Calculated properties

Formula	Symmetry	System	Theory	Result	expt.
Pb3Zr2TiO9	Cm	under uniaxial strain of +0.75% in the [001] direction	CHGNet 0.3.0+D3(BJ) (machine-learned potential)	ΔE vs. the undeformed cell 0.253 meV per atom; uniaxial stress σ (positive in tension) 0.771 GPa	-
Ge2Bi2Te5	Cm	under uniaxial strain of +2.25% in the [100] direction	PBEsol	calculated E_gap 0.19 eV	-
Ga2InAl2N5	R3m	ε_biax = -2% in the (0001) plane	LDA	ΔE vs. the undeformed cell 14.97 meV per atom; mean in-plane stress (negative in compression) -13.11 GPa	-
B1 scandium monosulfide	-	ε_biax = +4.5% in the (111) plane	r²SCAN	N(E) within ~0.2 eV of EF 0.519 states/eV per atom; mean Fermi speed 7.126 10⁵ m/s; ΔE vs. the undeformed cell 32.91 meV per atom; mean in-plane stress (negative in compression) 6.670 GPa	-
rutile hafnia	P42/mnm	-	LDA	C33 516.0 GPa; C44 108.4 GPa; ν_VRH 0.305	HfO2 (phase not stated): Poisson's ratio 0.25 (bulk value)
LiSrLaNb3O9	P3m1	-	PBE	density ρ 5.516 g cm⁻³; mean nearest-neighbour (NN) spacing 2.122 Å; unit cell dimension a 5.691 Å; c-axis length 7.043 Å; mean distance between the niobium site and the 6 closest atoms 2.021 Å	-
MnFe2	C2/m	-	PBEsol	volume per atom 10.4 Å³ per atom	-
PbFI	-	two-dimensional (2D) nanosheet, both in-plane lattice constants changed by +1.5%	SevenNet-l3i5 (machine-learned potential)	ΔE vs. the undeformed cell 1.932 meV per atom; avg. in-plane σ2D (tension > 0) 0.670 N/m	-
GeSnBr2I2	R3m	-	rev-vdW-DF2	electron effective mass 0.35 mₑ	-
CdHg2S3	Cm	-1% biaxial strain in the (100) plane	PBEsol+D3(BJ)	volume per atom 24.0 Å³ per atom	-
In2AlAs2Sb	Imm2	+2.25% shear strain between [010] and [001]	PBE	ΔE vs. the undeformed cell 1.571 meV per atom; τ_shear 0.767 GPa	-
Ga3Al2Sb3Bi2	R3m	ε_biax = -1% in the (0001) plane	PET-OMat-S (machine-learned potential)	ΔE vs. the undeformed cell 1.837 meV per atom; mean in-plane stress (negative in compression) -0.951 GPa	-